Simulation summary

crystal & space group & system & theory & remark & apparent carrier density from the size of the mean Hall coefficient at 295 K [×10²² cm⁻³] & Hall mobility at 295 K per nm of mean free path [cm²/(V s)] \\
\hline
Ca2 Mg1 Pt2 & Immm & r²SCAN geometry, a < b < c setting & r2SCAN + Boltzmann transport with a constant mean free path & this method missed its lab check; the bands' parts of the mean Hall coefficient nearly cancel, so unequal scattering could change even its sign & 11.2 & 0.378 \\
alpha-Ti & P63/mmc & r2SCAN structure & r2SCAN + Boltzmann transport with a constant mean free path & this method missed its lab check; the lattice has imaginary phonons at 295 K in one or more functionals; the bands' parts of the mean Hall coefficient nearly cancel, so unequal scattering could change even its sign & 5.61 & 0.933 \\
Ca2Rh5B4 & Fmmm & r2SCAN structure, axes a < b < c & r2SCAN + spin-orbit coupling + Boltzmann transport with a constant mean free path & the same calculation in r2SCAN missed its lab check & 1.37 & 2.47 \\
ZrAl3-type Pd3Tl & I4/mmm & r2SCAN structure & r2SCAN + Boltzmann transport with a constant mean free path & this method missed its lab check & 0.437 & 3.64 \\
SrPtSi & P213 & r2SCAN structure & LAK + Boltzmann transport with a constant mean free path & the same calculation in r2SCAN missed its lab check & 0.541 & 2.83 \\
Na1 Sn5 & P-42$_1$m & r2SCAN-relaxed structure & r2SCAN + Boltzmann transport with a constant mean free path & this method missed its lab check; so anisotropic that a polycrystal's value can lie far from the mean & 0.303 & 6.69 \\
LaRh3Si2 & Imma & r2SCAN structure, axes c < a < b & HSE06 + Boltzmann transport with a constant mean free path & the same calculation in r2SCAN missed its lab check; so anisotropic that a polycrystal's value can lie far from the mean & 0.278 & 5.37 \\
inverse perovskite Ba$_3$PbO & - & r2SCAN-relaxed structure & LAK + Boltzmann transport with a constant mean free path & the same calculation in r2SCAN missed its lab check; without dispersion, so weakly bound layers or chains may lie too far apart; its Fermi surface is small, so slight doping could change this greatly; it has a gap, or nearly one, in some functional, so may be no metal; the mean Hall coefficient's sign depends on the scattering that is assumed; may not be converged & 0.0153 & 7.72 \\
Ga2 Mg1 & Pbam & crystal structure from r2SCAN, cell edges c, a, b in order of increasing length & HSE06 + Boltzmann transport with a constant mean free path & the same calculation in r2SCAN missed its lab check; so anisotropic that a polycrystal's value can lie far from the mean & 2.50 & 1.42 \\
La1 Pd1 & Cmcm & r²SCAN meta-GGA geometry, axes labelled b, c, a from longest to shortest & LAK + Boltzmann transport with a constant mean free path & the same calculation in r2SCAN missed its lab check & 12.5 & 0.399 \\
Lu1 Na1 O8 Pd6 & Pm-3 & r2SCAN-relaxed structure & r2SCAN + spin-orbit coupling + Boltzmann transport with a constant mean free path & the same calculation in r2SCAN missed its lab check; it has a gap, or nearly one, in some functional, so may be no metal & 1.12 & 0.530 \\
As1 Cu1 Ge1 Zr1 & P4/nmm & r2SCAN-relaxed structure & LAK + Boltzmann transport with a constant mean free path & the same calculation in r2SCAN missed its lab check; so anisotropic that a polycrystal's value can lie far from the mean & 0.546 & 3.07 \\
SrNi2P2 & I4/mmm & r2SCAN structure & r2SCAN + Boltzmann transport with a constant mean free path & this method missed its lab check; the bands' parts of the mean Hall coefficient nearly cancel, so unequal scattering could change even its sign; so anisotropic that a polycrystal's value can lie far from the mean & 111 & 0.0527 \\
Al2 Ti1 & Cmmm & r²SCAN meta-GGA geometry, axes labelled b, c, a from longest to shortest & r2SCAN + Boltzmann transport with a constant mean free path & this method missed its lab check; the bands' parts of the mean Hall coefficient nearly cancel, so unequal scattering could change even its sign & 27.4 & 0.121 \\
Cu4 K1 Se3 & P4/mmm & r2SCAN-relaxed structure & LAK + Boltzmann transport with a constant mean free path & the same calculation in r2SCAN missed its lab check; so anisotropic that a polycrystal's value can lie far from the mean & 0.641 & 3.02 \\
Pb4 Pt1 & P4/nbm & r2SCAN-relaxed structure & LAK + Boltzmann transport with a constant mean free path & the same calculation in r2SCAN missed its lab check; the mean Hall coefficient's sign depends on the scattering that is assumed & 1.97 & 1.89 \\
PdPb2 & I4/mcm & r2SCAN structure & r2SCAN + Boltzmann transport with a constant mean free path & this method missed its lab check; the bands' parts of the mean Hall coefficient nearly cancel, so unequal scattering could change even its sign & 4.54 & 1.12 \\
α-NbPt$_3$ & - & r²SCAN meta-GGA geometry, axes labelled b, c, a from longest to shortest & HSE06 + Boltzmann transport with a constant mean free path & the same calculation in r2SCAN missed its lab check; so anisotropic that a polycrystal's value can lie far from the mean & 1.68 & 2.32 \\
In2 Li1 Pd1 & Fm-3m & r2SCAN-relaxed structure & PBEsol + Boltzmann transport with a constant mean free path & the same calculation in r2SCAN missed its lab check & 10.4 & 0.494 \\
filled β-Mn-type Mo$_3$Pd$_2$N & - & r2SCAN-relaxed structure & HSE06 + Boltzmann transport with a constant mean free path & the same calculation in r2SCAN missed its lab check; the mean Hall coefficient's sign depends on the scattering that is assumed & 0.529 & 2.25 \\
LaAlSi2 & P-3m1 & r2SCAN structure & r2SCAN + spin-orbit coupling + Boltzmann transport with a constant mean free path & the same calculation in r2SCAN missed its lab check; so anisotropic that a polycrystal's value can lie far from the mean & 0.558 & 4.68 \\
Ga2 Ta3 & P4/mbm & r2SCAN-relaxed structure & r2SCAN + spin-orbit coupling + Boltzmann transport with a constant mean free path & the same calculation in r2SCAN missed its lab check; so anisotropic that a polycrystal's value can lie far from the mean & 2.46 & 1.29 \\
Al4 Pt13 Y6 & Im-3m & r2SCAN-relaxed structure & PBEsol + Boltzmann transport with a constant mean free path & the same calculation in r2SCAN missed its lab check & 1.23 & 1.71 \\
Cu2 Li1 Sn1 & P6$_3$/mmc & r2SCAN-relaxed structure & r2SCAN + Boltzmann transport with a constant mean free path & this method missed its lab check & 2.51 & 1.85 \\
Hg1 K1 & P-1 & r²SCAN geometry, a < b < c setting & LAK + Boltzmann transport with a constant mean free path & the same calculation in r2SCAN missed its lab check; so anisotropic that a polycrystal's value can lie far from the mean & 2.34 & 0.673 \\
Zn1 Zr2 & I4/mmm & r2SCAN-relaxed structure & r2SCAN + spin-orbit coupling + Boltzmann transport with a constant mean free path & the same calculation in r2SCAN missed its lab check; the lattice has imaginary phonons at 295 K in one or more functionals & 3.92 & 1.34 \\
L21 ScNi$_2$Sn & - & r2SCAN-relaxed structure & HSE06 + Boltzmann transport with a constant mean free path & the same calculation in r2SCAN missed its lab check & 1.76 & 2.75 \\
α-ThSi2-type LaSi2 & I41/amd & r2SCAN structure & r2SCAN + Boltzmann transport with a constant mean free path & this method missed its lab check & 4.45 & 0.979 \\
Re3Ge7 & Cmcm & r2SCAN structure, axes a < b < c & HSE06 + Boltzmann transport with a constant mean free path & the same calculation in r2SCAN missed its lab check; so anisotropic that a polycrystal's value can lie far from the mean & 0.502 & 1.47 \\
Ga3 Ni5 & Cmmm & crystal structure from r2SCAN, cell edges c, a, b in order of increasing length & LAK + Boltzmann transport with a constant mean free path & the same calculation in r2SCAN missed its lab check & 2.80 & 1.69 \\
As1 Nb1 Ni1 & Pnma & relaxed using the r2SCAN functional, b the shortest axis and c the longest & r2SCAN + Boltzmann transport with a constant mean free path & this method missed its lab check; the bands' parts of the mean Hall coefficient nearly cancel, so unequal scattering could change even its sign & 0.385 & 3.39 \\
YNiAl4 & Cmcm & r2SCAN structure, axes a < c < b & r2SCAN + spin-orbit coupling + Boltzmann transport with a constant mean free path & the same calculation in r2SCAN missed its lab check; so anisotropic that a polycrystal's value can lie far from the mean & 2.76 & 1.35 \\